Simulation summary

TiC in Fm-3m, dissolved Pt, rich limits set by the pure elements or spontaneous vacancies, ignoring other compounds by optB86b-vdW on r²SCAN geometries (remark: not checked against measurements) → equilibrium activation energy of diffusion as an interstitial, from its most stable site (Ti-rich) 6.39 eV, equilibrium activation energy of diffusion as an interstitial, from its most stable site (C-rich) 7.25 eV
molybdenum mononitride in Pnma, Ru dissolved, element-rich limits at μi = μi(pure element) or where a vacancy formation energy reaches zero, other compounds neglected by RPBE on r²SCAN geometries (remark: not checked against measurements; the perfect host can distort, which makes this less sure; this route is in doubt) → equilibrium activation energy of diffusion as an interstitial, from its most stable site (Mo-rich) 7.31 eV, equilibrium activation energy of diffusion as an interstitial, from its most stable site (N-rich) 7.74 eV